At the mBJ level, RbAlHf2S4O2 (space group Cmmm, orthorhombic) shows a hole effective mass mh* harmonically averaged over directions of 0.926 m0.

At the DFT-r2SCAN level, Ga2TaNbO8 (space group I-42d, tetragonal) shows a hole effective mass mh* harmonically averaged over directions of 1.355 m0 and an alloy formation enthalpy from the I-4m2 parent compounds GaNbO4 and GaTaO4 of 0.477 meV/atom.

At the DFT-r2SCAN level, WMoSe3Te (space group C2/m, monoclinic) shows a hole effective mass mh* harmonically averaged over directions of 1.088 m0.

According to DFT-PBE, CdZnNbVO7 (space group P1) has a hole effective mass mh* harmonically averaged over directions of 2.539 m0, a VRH shear modulus G of 27.51 GPa, a Hill-averaged Young's modulus of 73.79 GPa, a max. Γ phonon freq. (computed cell) of 909.1 1/cm, a Voigt-Reuss-Hill Poisson ratio ν_VRH of 0.341 and a longitudinal wave velocity of the polycrystalline aggregate of 5.037 km s⁻¹.